Simulation summary

trigonal Zr2AlRu3 in P-3m1 | AM05 (remark: doubtful: it includes the strain energy of another functional's geometry) | mixing enthalpy with respect to Pm-3m ZrRu and Pm-3m AlRu -41.37 meV atom⁻¹